First-principles data

Q: What does r2SCAN give for Ti substituting for Al at the Σ3 (111)[1-10] symmetric tilt grain boundary in RuAl with the CsCl structure (1 solute atom per 0.62 nm²) (remark: not checked against measurements; the fracture surfaces are metastable)?
A: The effect of solute on work of separation, per solute atom, Rice-Wang (positive = cohesion-enhancing, negative = embrittling), ground-state solute site on either fracture surface is -0.25 eV, the segregation-induced change in ideal work of fracture per unit area, solute at its most stable site on either fracture surface is -0.06 J/m2 and the free-surface segregation energy ΔE_seg^FS in RuAl, relative to the solute on a substitutional bulk site, for the most stable site on either fracture surface (negative = segregation favored) is 0.01 eV.

Task: estimate the RPBE result for hydrogen at the Σ3 (112)[1-10] symmetric tilt grain boundary in fcc iridium (1 solute atom per 0.72 nm²) (remark: only its sign in r2SCAN was checked against measurements).
Answer: Rice-Wang ΔW_sep per solute, no solute migration to a better surface site after cleavage (< 0 embrittling) -0.93 eV

Q: What does RPBE give for Co at the Σ11 (113)[1-10] symmetric tilt grain boundary in fcc Cu (one solute atom per 0.85 nm²) (remark: only its sign in r2SCAN was checked against measurements)?
A: The effect of solute on work of separation, per solute atom, Rice-Wang (positive = cohesion-enhancing, negative = embrittling), ground-state solute site on either fracture surface is -0.04 eV.

Task: estimate the r2SCAN result for Cl at the bcc Mo Σ19 (116)[1-10] symmetric tilt boundary (1 solute atom per 0.61 nm²) (remark: only its sign was checked against measurements).
Answer: effect of solute on work of separation, per solute atom, Rice-Wang (positive = cohesion-enhancing, negative = embrittling), ground-state solute site on either fracture surface -3.35 eV and segregation-induced change in ideal work of fracture per unit area, solute at its most stable site on either fracture surface -0.88 J/m2

Task: estimate the PBEsol result for the Σ5 (210)[001] symmetric tilt coincidence-site-lattice boundary in CsCl-type NiAl with Cl occupying the Al site (1 solute atom per 0.73 nm²) (remark: not checked against measurements; a lower, rearranged form isn't counted).
Answer: Rice-Wang ΔW_sep per solute, no solute migration to a better surface site after cleavage (< 0 embrittling) -2.84 eV

Q: What does r2SCAN give for C at the Cu(111)/TaN(0001) coincidence interface with Ta-terminated WC-type TaN (1 solute per 0.66 nm², 4:3 surface unit cell match, twist angle 30°, TaN strain -0.6% and -0.6%) (remark: this method missed its lab check; an idealized interface, with no sites tried inside the TaN; the two sides sheared, so it depends on the coverage; the host has moments that may be an artifact; the conductor would break within itself first)?
A: The Rice-Wang change in work of separation per solute atom, solute on the TaN fracture surface (negative if embrittling) is -0.90 eV and the shift in the work of separation per unit interface area due to segregation, for cleavage leaving the solute on TaN is -0.22 J/m2.

Q: What does r2SCAN give for interstitial O at the Σ3 (112)[1-10] symmetric tilt grain boundary in IrAl with the CsCl structure (1 solute atom per 0.88 nm²) (remark: not checked against measurements)?
A: The effect of solute on work of separation, per solute atom, Rice-Wang (positive = cohesion-enhancing, negative = embrittling), ground-state solute site on either fracture surface is -1.93 eV, the segregation-induced change in ideal work of fracture per unit area, solute at its most stable site on either fracture surface is -0.35 J/m2 and the E(solute at its most stable site on either fracture surface) − E(solute on an interstitial site in bulk IrAl) is -3.99 eV.

Q: What does RPBE give for the C_Si substitutional defect at the (111) twin boundary in MnP-type NiSi (1 solute atom per 1.14 nm²) (remark: not checked against measurements; the cut leaves faces that lie above the crystal's plain ones)?
A: The Rice-Wang ΔW_sep per solute, no solute migration to a better surface site after cleavage (< 0 embrittling) is -0.08 eV.